We ran transition-state theory on optB88-vdW//r2SCAN+rVV10 on the reaction C5HF6O2* + H2 → Hhfac + H* at a full inhibitor layer of hexafluoroacetylacetone (enol) (bound by Hhfac + OH* → C5HO2F6* + H2O; 0.7 per nm²) on model SiOCH: methylated a-SiO2, 2.8 Si-CH3 nm⁻², 1.4 OH nm⁻² (1.45 nm² surface unit cell, gas-phase pressure of 10 Pa) (remark: r2SCAN+rVV10 missed its lab check on layers' densities and losses; one patch of a glass that a learned potential made; the slab may have a lower form) and found that its Arrhenius activation energy referenced to the adsorbed state at 250 °C is 1.75 eV, its log k (base 10, k in s⁻¹) for the surface reaction from the adsorbed state at 250 °C is -8.1, its base-10 logarithm of the reverse rate coefficient in s⁻¹ at 250 °C is -0.7, its Arrhenius activation energy for desorption of the gaseous product at 250 °C is 0.69 eV, its common logarithm of k_des in s⁻¹ for the volatile product at 250 °C is 11.1 and its log10 γ (γ = reaction probability per collision) at 250 °C is -20.5. We ran transition-state theory on r2SCAN+rVV10 on the reaction SiMe2Cl2 → SiC2H6* + Cl* + Cl* (in which further bonds part too; SiMe2Cl2 = dichlorodimethylsilane) on pristine W(110) (1.13 nm² surface unit cell, gas-phase pressure of 10 Pa) (remark: this method missed its lab check on sticking probabilities) and found that its Arrhenius activation energy referenced to the adsorbed state at 250 °C is 0.38 eV, its log10 of the prefactor of the reaction from the adsorbed state in s⁻¹ at 250 °C is 12.1, its log k (base 10, k in s⁻¹) for the surface reaction from the adsorbed state at 250 °C is 8.4 and its log10 γ (γ = reaction probability per collision) at 250 °C is -0.8. When the reaction C6H17N2Si* + H2 → SiMe2(NMe2)2 + H* at a full inhibitor layer of bis(dimethylamino)dimethylsilane (bound by SiMe2(NMe2)2 → SiC6H17N2* + ½ H2; 1.9 per nm²) on bare Ru(0001) (1.57 nm² cell, gas at 10 Pa) is calculated with transition-state theory on rev-vdW-DF2//r2SCAN+rVV10 (remark: r2SCAN+rVV10 missed its lab check on layers' densities and losses; the reference surface relaxed to a lower form), the Arrhenius activation energy referenced to the adsorbed state at 250 °C is 0.34 eV, the log k (base 10, k in s⁻¹) for the surface reaction from the adsorbed state at 250 °C is 8.7, the base-10 logarithm of the reverse rate coefficient in s⁻¹ at 250 °C is 5.7, the Arrhenius activation energy for desorption of the gaseous product at 250 °C is 0.86 eV, the common logarithm of k_des in s⁻¹ for the volatile product at 250 °C is 13.0 and the log10 γ (γ = reaction probability per collision) at 250 °C is -5.3. We ran transition-state theory on rev-vdW-DF2//r2SCAN+rVV10 on the reaction Ru(C6H6)(chd) → Ru(chd)* + C6H6* (Ru(C6H6)(chd) = (benzene)(1,3-cyclohexadiene)ruthenium) at a full inhibitor layer of bis(dimethylamino)dimethylsilane (bound by SiMe2(NMe2)2 → SiC4H12N* + C2H6N*; 1.1 per nm²), less one molecule per cell, on pristine (100) surface of TiN (1.78 nm² surface unit cell, gas-phase pressure of 10 Pa) (remark: not checked against measurements; from a constrained structure, not a true saddle; with estimated vibrations) and found that its Arrhenius activation energy referenced to the adsorbed state at 250 °C is 0.51 eV, its log k (base 10, k in s⁻¹) for the surface reaction from the adsorbed state at 250 °C is 8.1, its base-10 logarithm of the reverse rate coefficient in s⁻¹ at 250 °C is -1.4 and its log10 γ (γ = reaction probability per collision) at 250 °C is -3.3. When the reaction N-H* + TiI4 → N-TiI3* + HI on a-Si3N4 with 4.3 NH2/nm² and 4.3 NH/nm² (1.16 nm² surface unit cell, gas-phase pressure of 10 Pa) is calculated with transition-state theory on rev-vdW-DF2//r2SCAN+rVV10 (remark: this method missed its lab check on sticking probabilities; its edge-sharing tetrahedra may be unusually reactive; one patch of a glass that a learned potential made; the slab has a lower form), the Arrhenius activation energy referenced to the adsorbed state at 250 °C is 0.47 eV, the log k (base 10, k in s⁻¹) for the surface reaction from the adsorbed state at 250 °C is 6.7 and the log10 γ (γ = reaction probability per collision) at 250 °C is -1.5. When the reaction [CH3S]* + MoO2Cl2 → Cl* + [CH3S]MoO2Cl at a full inhibitor layer of methanethiol (bound by MeSH + OH* → CH3S* + H2O; 4.5 per nm²) on amorphous Al2O3 with 7.2×10¹⁴ OH/cm² (1.11 nm² surface unit cell, gas-phase pressure of 10 Pa) is calculated with transition-state theory on HSE06-D3(BJ)//r2SCAN+rVV10 (remark: not checked against measurements; an unconfirmed saddle; one patch of a glass that a learned potential made; the slab has a lower form; with estimated vibrations), the Arrhenius activation energy referenced to the adsorbed state at 400 °C is 0.99 eV, the log k (base 10, k in s⁻¹) for the surface reaction from the adsorbed state at 400 °C is 5.8, the base-10 logarithm of the reverse rate coefficient in s⁻¹ at 400 °C is 7.9 and the log10 γ (γ = reaction probability per collision) at 400 °C is -2.1. When the reaction O-H* + HfCp(NMe2)3 → O-Hf(C5H5)(NMe2)2* + HNMe2 (HfCp(NMe2)3 = (cyclopentadienyl)tris(dimethylamido)hafnium) at a full inhibitor layer of (dimethylamino)trimethylsilane (bound by SiMe3(NMe2) + H* → SiC3H9* + C2H7N; 2.5 per nm²) on amorphous HfO2 with 6.7 OH per nm² (1.19 nm² cell, gas at 10 Pa) is calculated with transition-state theory on optB88-vdW//r2SCAN+rVV10 (remark: not checked against measurements; a surface atom is drawn up, over an unknown barrier; an unconfirmed saddle; one patch of a glass that a learned potential made; with estimated vibrations), the Arrhenius activation energy referenced to the adsorbed state at 250 °C is 1.99 eV, the log k (base 10, k in s⁻¹) for the surface reaction from the adsorbed state at 250 °C is -11.1, the base-10 logarithm of the reverse rate coefficient in s⁻¹ at 250 °C is 6.1 and the log10 γ (γ = reaction probability per collision) at 250 °C is -20.3.